Computed values

Co3NiSi8 (Cmmm), Au substituting for Co (site 2 of 2), 1 in 6; r2SCAN meta-GGA; density of states within about 0.4 eV of the Fermi energy 0.184 states/eV per atom
MoN (molybdenum mononitride) (I4/mmm), (110) face, t<sub>film</sub> = 8.0 Å; DFT-LDA; electron work function 4.00 eV [experimental value: MoN (phase not stated): work function = 5.33 eV (capacitor top electrode material)]
ilmenite magnesium metastannate; DFT (PBE); average volume per atom 12.0 Å³ per atom
rocksalt cadmium oxide, phosphorus-on-oxygen substitution (P<sub>O</sub>), substitution level 1/16; r2SCAN meta-GGA (remark: doubtful: the moment doesn't fit the electron count, so bands are partly filled on this k-mesh); net spin magnetization integrated over the cell 0.849 Bohr magnetons; largest atomic spin magnetic moment 0.129 Bohr magnetons
TiSiC<sub>2</sub> (P6<sub>3</sub>mc); DFT (PBE); average volume per atom 11.8 Å³ per atom
TaMoSe<sub>4</sub> (P-6m2); r2SCAN+rVV10; density of states within about 0.4 eV of the Fermi energy 0.348 states/eV per atom
CdNiO<sub>2</sub> (R-3m); DFT (PBEsol); cell parameter a 3.121 angstrom; c-axis length 15.42 angstrom
Ba<sub>2</sub>Sr<sub>2</sub>BiSb (Imm2); SevenNet-0 (machine-learned potential); average volume per atom 42.4 Å³ per atom